Calculated properties

Compound & Space group & System & Theory & Remark & Result \\
\hline
m-HfO$_2$ & - & point defect $\mathrm{P_{O}}$, threefold-coordinated O site, charge state -1, P displaced off-site on relaxation & DFT (r2SCAN) & - & displacement of P from the lattice site 0.84 Å \\
H(ads) on Ir(211) precovered with C5H5 at 1.6 groups/nm² & - & supercell area of 1.82 nm² & rev-vdW-DF2 & this method missed its lab check on clean surfaces; the clean surface's cell may differ in width & change in adsorption energy from the clean surface (positive if weaker) 0.01 eV \\
Al substituting for Si at the (114)[1-10] symmetric tilt grain boundary in C11b MoSi2 & - & substituting on the most compressed Si site, one solute atom per 0.81 nm² & DFT (r2SCAN) & not checked against measurements & segregation energy from a substitutional site in bulk MoSi2 (negative if bound) 0.13 eV \\
α-cristobalite SiO$_2$(101) slab with 4.9 single Si–OH groups per square nanometer of surface & - & reaction O-SiH2(NEt2)* + NH3 → O-SiH(NH2)(NEt2)* + H2 (co-reactant's ligand exchange; following O-H* + SiH2(NEt2)2 → O-SiH2(NEt2)* + HNEt2; the grafted Si is bonded to one O of the surface), cell area 1.63 nm² & HSE06-D3(BJ)//r2SCAN+rVV10 & r2SCAN+rVV10 missed its lab check on barriers; a higher saddle may lie on the way & activation barrier (from the adsorbed state) 1.42 eV; transition-state energy (relative to the separated reactants) 0.72 eV; reverse barrier (from the adsorbed products) 1.43 eV \\
atomic Cl adsorbed on Si-terminated CoSi2(111) precovered with 1.3 iPr-amd per nm² & - & 1.49 nm² cell, iPr-amd: N,N'-diisopropylacetamidinate & RPBE//rev-vdW-DF2 & the same calculation in rev-vdW-DF2 missed its lab check on clean surfaces; the clean surface's cell may differ in width & change in adsorption energy from the clean surface (positive if weaker) -0.10 eV \\
gold (111) surface, bare before adsorption, with 27.5 × 10¹⁴ O atoms/cm² adsorbed & - & 0.87 nm² supercell & r2SCAN+rVV10 & a rebuilt layer, which a real surface needn't reach; from a provisional projection & mean ICOHP of the intact back bonds to Au before the modification (lifted surface Au bonded to 4 O of the added atoms) -0.68 eV; mean ICOHP of the intact back bonds to Au after the modification (lifted surface Au bonded to 4 O of the added atoms) -0.15 eV \\
hexagonal La2O3 & P-3m1 & C on O's site, net spin 0 μB at charge +6 and 1 μB at charge +5, in a metastable form at charge +6 & HISS & one charge is never the lowest (negative U); an unsure charge correction; such values missed their lab check & relaxation energy (charge +6, from the geometry of charge +5) 2.41 eV; Huang Rhys factor (charge +6, from the geometry of charge +5) 56; effective phonon energy (charge +6, along the +6/+5 configuration coordinate) 42 meV; relaxation energy (charge +5, from the geometry of charge +6) 1.70 eV; Huang Rhys factor (charge +5, from the geometry of charge +6) 37; effective phonon energy (charge +5, along the +6/+5 configuration coordinate) 44 meV \\
hydroxylated wz-ZnO(0001) (5.6 μ-OH nm⁻²) & - & Cl atom (bonded to Cl) of intact adsorbed Cl2, adsorbed at a surface density of 0.92 × 10¹⁴ per cm² & r2SCAN+rVV10 & the slab has an unscreened polarization field; partly dissociated, with a bond stretched by over 18%; at best metastable, as a reacted form is lower; a bond of the surface opens & bond length Cl-Cl 2.38 Å; height above the adsorbate-free surface's top heavy atom 1.2 Å \\
gaseous MnOCl2 & - & name: dichlorooxomanganese & binary-encounter-Bethe (BEB) theory on G0W0 levels//ωB97X-D3(BJ) & not checked against measurements & peak total electron-impact ionization cross section 11.1 Å²; electron energy at the peak of the ionization cross section 82 eV \\
single Ti adatom at a triangular-microfacet step edge (B step) on the (111) face of Pt & - & - & transition-state theory on RPBE with PBEsol's prefactor & the same calculation in r2SCAN+rVV10 missed its lab check on barriers; the adatom is metastable, as it's lower once it enters or rearranges the surface; the program warned about an electronic state & rate per path of hopping along the step's foot (25 °C) 1.4e+07 s⁻¹; rate per path of hopping along the step's foot (100 °C) 1.5e+08 s⁻¹; rate per path of hopping along the step's foot (250 °C) 2.3e+09 s⁻¹; rate per path of hopping along the step's foot (400 °C) 1.1e+10 s⁻¹ \\
TiO$_2$ & No. 141 & anatase, shearing (011) planes in the [100] direction, other stresses allowed to relax & DFT (r2SCAN) & - & true shear stress (at 14.9% shear strain) 8.90 GPa; true shear stress (at 15.3% shear strain) 8.73 GPa; true shear stress (at 15.8% shear strain) 4.66 GPa; true shear stress (at 17.5% shear strain) 5.70 GPa \\
amorphous indium zinc oxide with an atomic In:Zn ratio of 5:1 & - & O atom (bonded to 3 In and 1 Zn; 2.25 Å from the defect) at interstitial H (charge -1; as H on metal; nearest metals In at 1.7 Å, In at 2.5 Å, In at 3.1 Å, In at 3.3 Å and In at 3.4 Å) & DFT (r2SCAN) & such values missed their lab check; a learned potential made the glass; usually not the lowest form at this charge; includes a lasting rearrangement of the glass & quadrupole coupling C_Q of ¹⁷O 3.80 MHz; field-gradient asymmetry η 0.77 \\
amorphous InGaZnO$_4$ quenched at 270 K/ps & - & O atom (neighbours Ga at 1.82 Å (which has 4 O), In at 2.12 Å (4 O), In at 2.18 Å (6 O), In at 2.47 Å (5 O); 3.09 Å from the defect) at an O vacancy holding one H (charge 0; as H on metal; the missing O was bonded to 2 In, 1 Ga and 1 Zn; nearest metals In at 2.1 Å, Zn at 2.2 Å, In at 2.3 Å, Ga at 3.2 Å and Ga at 3.4 Å) & DFT (r2SCAN) & a learned potential made the glass; it may ionize in a larger cell; this form is never the stable one in HSE06 & net s spin on the atom (in its PAW sphere) 0.009 electrons; net p spin on the atom (in its PAW sphere) 0.043 electrons \\
oxidative addition Ru(CH$_2$CHCH$_2$)$_2$(g) + H$_2$O(g) → RuH(CH$_2$CHCH$_2$)$_2$(OH)(g) & - & - & PW6B95-D3(BJ)//ωB97X-D3(BJ) & the same calculation in ωB97M-V missed its lab check on transition metals' reaction enthalpies & reaction enthalpy at 298 K -27.5 kJ/mol \\
short-circuited TaN(111)/ZrO$_2$(001)/TaN(111) capacitor with Ta-terminated electrodes and monoclinic P21/c ZrO$_2$ & - & 8 cation planes thick, clamped to the polar phase's lattice, twofold axis a along the polar phase's long axis, rock-salt TaN strained to fit the film, abrupt single-domain model & PBEsol on r2SCAN+rVV10 geometries & not checked against measurements; an electrode reconstructed in the reference capacitor & energy relative to the same capacitor with a polar film -35 meV per formula unit \\
AlN & - & $\mathrm{Si_{Al}}$-$\mathrm{V_{Al}}$ pair, charge +1, spin 3/2, about C1 symmetry, nucleus: Al with 4 N at 1.87 to 1.89 Å, 4.64 Å from the atom with the most spin & hybrid DFT (HSE06) & the ground state is unsure; the isotropic part lacks core polarization & isotropic ²⁷Al hyperfine coupling a -9.46 MHz; axial ²⁷Al hyperfine coupling b (A∥ = a + 2b) 0.31 MHz \\